Calculated properties

Within RPBE, an ordered alloy with Cu on 1 of 16 Mo sites in Mo (space group Im-3m) (neutral Mo15Cu cell of symmetry Pm-3m, in tension along [100], other stresses relaxed) is found to have a true axial stress σt under 12.5% tensile strain of 21.6 GPa, a true axial stress σt under 13.8% tensile strain of 21.1 GPa and a true axial stress σt under 15% tensile strain of 20.1 GPa.
Within ωB97M-V/SMD//B3LYP-D4, NH₃-mediated Si–N bond hydrolysis in Si(CH₃)₂(NH₂)–NHSiH₃ (SiCN cluster model) in water (with 3 extra explicit water molecules and 1 M etchant, via an associative route) (remark: this method missed its lab check) is found to have a free energy of the pre-reaction complex with respect to the isolated reactants at 25 °C of 21.1 kJ mol⁻¹, a relative Gibbs energy of TS1 (Si-O bond forming and H transfer, 25 °C, separated reactants taken as zero) of 88.0 kJ mol⁻¹, a free energy of the adduct intermediate relative to the isolated reactants at 25 °C of 14.0 kJ mol⁻¹, a G_rel of the second TS (Si–N bond rupture with 2 H transfers, 25 °C, isolated reactants = 0) of 62.3 kJ mol⁻¹ and a relative Gibbs energy of the post-reaction complex (25 °C, separated reactants as zero) of -7.0 kJ mol⁻¹.
Within HSE06, a Si atom (bonded to 3 C at 1.84 to 1.87 Å and 1 O at 1.84 Å; 1.9 Å from the defect's centre; 2.3 Å into the 4H-SiC from the interface) at a C vacancy (charge +2; 2.2 Å into the 4H-SiC from the interface) in a stack of SiO2 on 4H-SiC(11-20) (remark: one small model of the interface; atoms move off their sites) is found to have an IAO-derived net atomic charge q(Si) in the ground state of 1.18 e.
A F–La defect pair (F_O–La_Hf) in zircon-type hafnium silicate (charge -1, spin 1/2, about Cs symmetry, nucleus: La with 7 O at 2.31 to 2.46 Å and 1 F at 2.42 Å, part of the defect, 4.18 Å from the atom with the most spin) was studied in HSE06 (remark: this charge is never the stable one; the isotropic part lacks core polarization), where its principal ¹³⁹La hyperfine coupling of smallest magnitude equals 0.14 MHz, its principal ¹³⁹La hyperfine coupling of second-largest magnitude equals 0.16 MHz and its ¹³⁹La A-tensor principal component (largest in magnitude) equals 0.29 MHz.
Within r2SCAN+rVV10 with HSE06 band edges, Cd-site Pd in wurtzite cadmium selenide (space group P6₃mc, No. 186) (dopant-favourable growth limit, (Δμ_Pd, Δμ_Cd) = (-0.26, -0.95) eV with respect to the elements) (remark: not checked against measurements) is found to have a charge-state +2 formation energy (EF at the VB maximum) of 1.59 eV, a charge-state +1 formation energy (EF at the VB maximum) of 1.28 eV, a charge-state 0 formation energy (EF at the VB maximum) of 1.74 eV, a charge-state -1 formation energy (EF at the VB maximum) of 3.02 eV, a charge-state -2 formation energy (EF at the VB maximum) of 5.26 eV and a defect formation energy with EF halfway between the VBM and CBM of 1.74 eV.
Within LAK on r2SCAN geometries, an O atom (bonded to 2 In and 1 Ga; 2.79 Å from the defect) at interstitial H (charge -1; as H on metal; nearest metals In at 1.9 Å, In at 2.2 Å, Ga at 2.8 Å, Zn at 2.9 Å and In at 2.9 Å) in amorphous phase of In-Ga-Zn-O with 3:1:1 cation stoichiometry (remark: such values missed their lab check; a learned potential made the glass; usually not the lowest form at this charge) is found to have a NQCC C_Q for ¹⁷O of 5.30 MHz.
the Ti(OH)₃-NHTi(OH)₃ + NH₃ reaction in water (Ti–N cleavage, cluster model of an oxidized Ti nitride surface) (3 additional explicit H₂O, etchant at 1 mol L⁻¹, path starting with binding of the new group at the metal center) was studied in PBE0-D3(BJ)/SMD//B3LYP-D4 (remark: this method missed its lab check; includes the metal's uptake of water; the metal may hold too few waters; forms with a further bridge, which can be much lower, were left out), where its activation free energy from the separated reactants to the first transition state (Ti–N bond formation) at 25 °C equals 5.9 kJ mol⁻¹ and its relative Gibbs energy of the post-reaction complex (25 °C, separated reactants as zero) equals -70.0 kJ mol⁻¹.
Within RPBE, an O vacancy near the interface of a-SiO₂ on ML MoS₂ (3.2 Å into the amorphous SiO2 from interface 1, total charge 0, reaction: Si-Si + H2 → Si-H + H-Si) (remark: one path at one site in one model; may include a change elsewhere in the stack; not checked against measurements) is found to have an EIS − E(site⁰) − E(H₂, gas) of 0.11 eV, a saddle-point energy relative to the neutral site and H₂ at infinite separation of 2.48 eV and a final-state energy relative to the isolated neutral site and gas-phase H₂ of -0.42 eV.
the aqueous equilibrium [Ru(SO4)(H2O)5] + SO4²⁻ ⇌ [Ru(SO4)2(H2O)4]²⁻ + H2O (ligand, in any protonation state: sulfate) was studied in PBE0-D3(BJ)/SMD//B3LYP-D4 with 12 explicit outer waters (remark: the same calculation in ωB97M-V/SMD missed its lab check; the method's mean absolute error on like measurements is 3.3 log units), where its binding constant expressed as log10 K at 25 °C equals 2.5.
Within r2SCAN on r2SCAN+rVV10 geometries, a C atom (bonded to 2 H and 2 C; C-C 1.53 to 1.54 Å) of intact adsorbed BuPO3H2 on a-Al₂O₃ (7.2 OH/nm²) (at a coverage of 0.45/nm²) (remark: one small patch, and a learned potential made the glass; the surface is metastable, as it has a lower form) is found to have a C Bader charge (ground state) of 0.11 e, a final-state Bader charge of C, including the core-hole charge of -1.03 e and a Bader electrons gained by the adsorbate upon core-hole creation (overestimates the charge transfer) of 0.09.
Within RPBE ΔSCF on r2SCAN+rVV10 geometries, an N atom (bonded to 2 C and W, and to Cu of the surface; one of 2 alike) of intact adsorbed W(NtBu)2(NMe2)2 on clean Cu(111) (at a coverage of 0.67/nm²) (remark: not checked against measurements) is found to have a core-level N 1s binding-energy shift (relative to N bonded to 2 C and W in gaseous W(NtBu)2(NMe2)2, after adding the adsorbate-free surface's work function) of 0.06 eV.
An O atom (bonded to 1 In and 2 Ga; 3.06 Å from the defect) at interstitial H (charge +1; as a hydroxyl; nearest metals Ga at 2.2 Å, Ga at 2.4 Å, Ga at 2.7 Å, Ga at 2.7 Å and Ga at 2.8 Å) in amorphous indium-gallium oxide (1:2 In:Ga) was studied in r2SCAN (remark: not checked against measurements; a learned potential made the glass; includes a lasting rearrangement of the glass; without the cell's charged background, about 0.2 eV higher per unit of positive charge; with the core hole its sign may differ), where its initial-state ΔBE(O 1s) vs. the O mean in the defect-free film equals -0.12 eV and its initial-state O 1s core-level shift (CLS) from the same atom's binding energy in the pristine structure equals 0.07 eV.
Ti substituting for Mo in an isolated 2H-MoS₂ monolayer biaxially stretched by 4% was studied in rev-vdW-DF2 (remark: a lower bound, as the guest's own compounds aren't counted; not checked against measurements), where its E_f(q = 0), Mo-rich, μ_Ti = μ(hcp Ti) equals -0.79 eV and its E_f(q = 0), S-rich, μ_Ti = μ(hcp Ti) equals -3.33 eV.
Within binary-encounter-Bethe (BEB) theory on G0W0 levels//ωB97X-D3(BJ), gaseous Si(CF3)Cl2 (name: dichloro(trifluoromethyl)silicon) (remark: not checked against measurements) is found to have a total electron impact ionisation cross-section at 10 eV of 0.0194 Å², a total electron impact ionisation cross-section at 12 eV of 0.183 Å², a total electron impact ionisation cross-section at 15 eV of 1.10 Å², a total electron impact ionisation cross-section at 20 eV of 3.77 Å², a total electron impact ionisation cross-section at 30 eV of 8.27 Å² and a total electron impact ionisation cross-section at 50 eV of 12.5 Å².
Within r2SCAN with half a core hole, an O atom (neighbours Ga at 1.93 Å (which has 5 O), Ga at 1.99 Å (5 O), Ga at 2.03 Å (4 O), In at 2.28 Å (5 O); 2.35 Å from the defect) at an O vacancy (charge 0; the missing O was bonded to 1 In and 2 Ga; nearest metals Ga at 1.6 Å, Ga at 1.8 Å, In at 2.5 Å, Ga at 3.0 Å and Zn at 3.2 Å) in amorphous phase of In-Ga-Zn-O with 1:3:2 cation stoichiometry (smeared by 1 eV, energy axis anchored to the peak position measured for ZnO) (remark: not checked against measurements; a learned potential made the glass) is found to have a X-ray absorption cross-section σ at O K-edge peak 1 of 2 of 1.26 Mb and an oxygen K-edge photoabsorption cross section at peak 2 of 2 of 0.82 Mb.
Within r2SCAN on r2SCAN+rVV10 geometries, a Si atom (bonded to 3 H, and to O of the surface) of intact adsorbed SiH3Cl on hydroxylated monoclinic HfO2(-111), with 2.3 terminal OH and 2.3 bridging OH per nm² (coverage 0.76 per nm²) (remark: partly dissociated, with a bond stretched by over 18%; at best metastable, as a reacted form is lower) is found to have a Si Bader charge (ground state) of 2.76 e, a final-state Bader charge of Si, including the core-hole charge of 2.15 e and a Bader electrons gained by the adsorbate upon core-hole creation (overestimates the charge transfer) of 0.35.
Al-site Co in rhombohedral perovskite lanthanum aluminate was studied in HSE06, where its shortest Co–O bond length, q = -1 equals 2.02 Å, its off-center displacement of Co (charge state -1) equals 0.00 Å, its shortest Co–O bond length, q = -2 equals 2.07 Å and its off-center displacement of Co (charge state -2) equals 0.00 Å.
Within ωB97M-V//ωB97X-D3(BJ), the encounter complex for gas-phase conversion of SiH₂F₂ and AlH₃ into SiH₃F and AlH₂F by ligand exchange (S = 0) (remark: not checked against measurements) is found to have a H_rel (298 K, separated reactants as zero) of -37.3 kJ mol⁻¹.
Within HSE06 ΔSCF on r2SCAN geometries, O-site Te in β-gallium oxide (charge +2, on the O site with 3 Ga at 1.84 to 1.94 Å, atom: Te with 1 O at 2.04 Å and 4 Ga at 2.53 to 3.11 Å, part of the defect) (remark: such values missed their lab check, which had only other elements) is found to have a ΔEB(Te 3d) relative to Te_O (q = 0) of 2.56 eV.
Vanadium diffusion via vacancies in purple plague (space group Fm-3m, No. 225) (substitutional on the Al site, paired with V_Al) was studied in r2SCAN, where its Bader charge of V in the lowest-energy configuration equals 0.74 e, its magnetic moment of V in the lowest-energy state equals 2.14 μ_B, its defect-induced volume change upon relaxation, lowest-energy state equals -2.0 Å^3, its minimum V-Al distance in the ground state equals 2.67 Å and its minimum V-Au distance in the ground state equals 2.95 Å.
one C atom on free-standing monolayer h-BN with a Stone-Wales defect (the relaxed defect's two sides differ, and one is called the upper, at its deepest site) was studied in HSE06-D3(BJ) on r2SCAN+rVV10 geometries (remark: bonds of the sheet break open; new bonds form within the sheet; the atom heals the defect; a lower state that displaces an atom of the sheet isn't counted), where its net spin moment equals 2 μ_B and its calculated band gap at Γ for a periodic sheet of 72 atoms equals 2.81 eV.
Within HSE06, Ge on Zr's site next to Hf on Zr's site in monoclinic ZrO2 (space group P21/c) (charge -1, spin 1/2, about C1 symmetry, nucleus: Zr with 7 O at 2.04 to 2.28 Å, 3.65 Å from the atom with the most spin) (remark: this charge is never the stable one; the isotropic part is numerically unsure by about 3 MHz; the isotropic part lacks core polarization) is found to have an isotropic component of the ⁹¹Zr hyperfine tensor of -7.09 MHz.
Within ωB97X-D3(BJ), gaseous RuH(hfac)(CO)2⁻ (doublet, anion of: dicarbonyl(hexafluoroacetylacetonato)hydridoruthenium) is found to have a maximum C–Ru–O valence angle of 175 deg, a ∠H–Ru–O of 100 deg and an O-Ru-O bond angle of 89 deg.
Ag on Mg's site in MgO (space group Fm-3m) (net spin 1 μB at charge +2 and 2 μB at charge +1) was studied in HSE06 + one-dimensional multiphonon theory (remark: the carrier changes its orbital on the way; other routes probably dominate; depends on where the coupling is taken; such values missed their lab check badly, and real capture can be far faster), where its hole trapping cross-section at 300 K, direct multiphonon mechanism, trap charge +1 before capture equals 4.7e-23 cm², its hole trapping cross-section at 150 K, direct multiphonon mechanism, trap charge +1 before capture equals 3.1e-24 cm², its hole trapping cross-section at 450 K, direct multiphonon mechanism, trap charge +1 before capture equals 2.4e-22 cm², its direct multiphonon hole capture coefficient at 300 K for the defect in charge state +1 equals 3.6e-16 cm³/s and its thermal activation energy of σp near 300 K, hole capture by the defect in charge state +1 equals 0.11 eV.
Within r2SCAN, Br at a vacancy trap on the Ir sublattice of iridium monosilicide (space group Pnma, No. 62) (Br coordinated by 6 Si and 1 Ir) is found to have a minimum Br-Si distance of 2.37 Å, a minimum Br-Ir distance of 2.45 Å and an off-centre distance of bromine from the closest ideal iridium site (vacated) of 0.59 Å.
The band of the antisymmetric Si-N stretch of NH bonded to two Si (one mode per cell) at the reacting site before the step Ru(dmbd)(CO)3 → Ru(dmbd)(CO)2* + CO (dmbd = 2,3-dimethylbutadiene) on (0001) face of beta-Si₃N₄ carrying 6.0 NH₂ sites and 6.0 NH sites per nm² (lateral cell size 1.5 nm²) was studied in r2SCAN+rVV10, where its mean bond distance of the stretching bonds equals 1.709 Å and its k∥ (Cartesian, interatomic, along the bond) equals 20.4 eV/Å².
An O atom (bonded to 4 In; 2.92 Å from the defect) at an O vacancy (charge 0; the missing O was bonded to 2 In and 1 Zn; nearest metals In at 1.8 Å, Zn at 2.0 Å, In at 2.1 Å, In at 3.5 Å and Ga at 3.5 Å) in amorphous In-Ga-Zn oxide (In:Ga:Zn = 4:2:3) was studied in r2SCAN (remark: such values missed their lab check; a learned potential made the glass), where its NQCC C_Q for ¹⁷O equals 1.97 MHz and its asymmetry parameter of the nuclear quadrupole interaction equals 0.36.
A N–vacancy defect pair (N_Ge–V_Ge) in diamond-cubic germanium (space group Fd-3m, No. 227) (at the measured lattice, charge -2, spin 1/2, about Cs symmetry, nucleus: Ge with 4 Ge at 2.45 to 2.49 Å, 4.33 Å from the atom with the most spin, mean of 2 alike) was studied in r2SCAN on HSE06 geometries (remark: probably depends on the cell's size; sensitive to the k-mesh; the isotropic part lacks core polarization), where its isotropic ⁷³Ge hyperfine constant equals -11.0 MHz and its anisotropic ⁷³Ge hyperfine coupling constant b (A∥ = a + 2b) equals -2.11 MHz.
Within r2SCAN+rVV10//rev-vdW-DF2, WOF₄ on Si-terminated tetragonal WSi₂(112) in the presence of preadsorbed iodine (5.6 × 10¹⁴ atoms/cm²) (simulation cell of 1.24 nm² in the surface plane) (remark: the same calculation in rev-vdW-DF2 missed its lab check on clean surfaces; the surface itself rearranges; the layer has a lower arrangement that the search missed; may include a further rebuilding of the surface) is found to have an adsorption energy ΔE_ads (exothermic negative) of -0.55 eV.
Within DD-r2SCAN, Ga-site Nb in wurtzite gallium nitride (space group P6₃mc, No. 186) (lowest-energy structure taken separately for each charge) (remark: not checked against measurements) is found to have a relaxation volume (charge state +2, electron reservoir at the VBM) of 6.5 Å^3, a charge-state +2 relaxation volume, Fermi level pinned to the conduction band edge of 18.6 Å^3, a linear strain dependence of the formation energy under in-plane biaxial tension on (001), defect charge +2, Fermi level pinned at the valence band edge of -219 meV/% and a formation energy change per unit tensile strain under [100] uniaxial stress, q = +2, EF at the valence band maximum of -74 meV/%.
Within r2SCAN ΔSCF on r2SCAN+rVV10 geometries, a surface Ta atom (bonded to H and 10 Ta, and to Ru of the adsorbate; 0.1 Å above the adsorbate-free surface's top heavy atom) beside reacted Ru(EtCp)2 (split into C14H17Ru (on Ta) and H (on Ta)) on clean Ta(110) (at a coverage of 0.81/nm²) (remark: its lab check passed, but had no case like this; other products may be lower) is found to have a Ta 4f7/2 core-level binding energy relative to EF (calibrated against one experimental peak) of 22.15 eV, a Ta 4f7/2 binding energy shift relative to the substrate peak of 0.58 eV, an initial-state part of BE(Ta 4f7/2) − BE(substrate Ta 4f7/2) of 0.59 eV and a core-hole screening contribution to the Ta 4f7/2 BE shift relative to the substrate signal of -0.01 eV.
Within HSE06, O-site N near the a-SiO₂/a-InGaZnO₄ interface (3.0 Å into the a-InGaZnO₄ from interface 1) (remark: one site in one model; a metastable level; the glass itself may hold the carrier; includes a wider rearrangement of the stack; an unsure charge correction; its depth differs with its charge; this method missed its lab check) is found to have a +3/+2 CTL referenced to the VBM of amorphous InGaZnO₄ of 2.58 eV.